Simulation summary

CsCl2 [C2/m] by HLE16 → computed band gap 2.4 eV
pyrite-type GeN$_{2}$ [Pa$\bar{3}$], nickel substituting for nitrogen (NiN), 1-in-16 replacement by evGW0@r²SCAN → computed largest E$_{g}$ near the Fermi energy 1.390 eV, computed E$_{gap}$ (HOMO-LUMO) 1.390 eV
tetragonal HfRu$_{2}$Si$_{2}$ [I4/mmm] by DFT-r2SCAN → DOS within ~0.4 eV of E$_{F}$ 0.357 states/eV per atom
ScAlN2, (001) film, about 8 Å thick ({100} on the underlying cubic axes) by DFT-PBEsol → unit cell dimension a 3.063 Å, mean distance to the closest neighbouring atom 1.994 Å, out-of-plane distance between the outermost atoms 6.045 Å